Simulation summary

At the HSE level, a manganese-for-ruthenium substitution (Mn_{Ru}) in LiLa2RuO6 [C2/m] (substitution level 1/4) (remark: not the ground state; doubtful: it includes the strain energy of another functional's geometry) shows a ΔE_sub of -0.41 eV.
According to GGA-PBEsol, an oxygen-for-nitrogen substitution (O_{N}) in Hf2ZrCN2 [C2/m] (substitution level 1/10) has a ΔE_sub of -1.40 eV.
According to PET-MAD-S 1.6 (machine-learned potential), a germanium-for-indium substitution (Ge_{In}) (next to 3 Cu, 6 In and 2 Ni) in NiCuIn3 [P3m1] (substitution level 1/18) has a ΔE_sub of 0.58 eV.
At the HSE level, a sulfur-for-bromine substitution (S_{Br}) (site 2 of 2) in RbK2SbBr6 [R3] (substitution level 1/18) shows a ΔE_sub of 2.27 eV.